DFT results

Within r²SCAN+D3(BJ)-ATM, Al2ZnGeO6 [R3] is found to have a volume of 9.0 Å³/atom.
triclinic Na₃LiZn₂Ge₂Se₈ [P1] was studied in GGA-PBEsol, where its volume equals 26.0 Å³/atom.
L12 TaRh3 [Pm-3m] (+6.75% shear strain between [110] and [001]) was studied in r2SCAN meta-GGA (remark: without LO-TO splitting), where its highest-frequency Γ mode without LO–TO splitting equals 264 1/cm.
Within r2SCAN meta-GGA, RhPdZn2 [P4/mmm] is found to have a D(E) averaged from about 0.2 eV below to about 0.2 eV above EF of 0.223 states/eV per atom, an intraband plasma frequency ωp (isotropic average) of 5.575 eV, an in-plane Drude plasma frequency of 5.673 eV, a ħω_p,c of 5.373 eV, a (ρλ)_avg over directions of 14.68 10⁻¹⁶ Ω m² and a (ρλ)_ab of 14.02 10⁻¹⁶ Ω m².
trigonal MgZn₅S₃Se₃ [P3m1] (+1.2% (0001) biaxial strain) was studied in r²SCAN+D3(BJ)-ATM, where its calculated band-gap energy equals 2.22 eV.
Zn5Pb [R32] was studied in SevenNet-0 (machine-learned potential), where its volume equals 20.1 Å³/atom.
Within PET-OMAD-S (machine-learned potential), rhombohedral B₅Al₂P₄As₃ [R3m] is found to have a ΔEf of -0.12 eV atom⁻¹.
Within GGA-PBEsol, monoclinic Ba₃Mg₂As₄ [C2/m] (P = 6 GPa) is found to have a frequency of the lowest Γ-point optical mode (negative values denote imaginary frequencies) of 69.46 1/cm.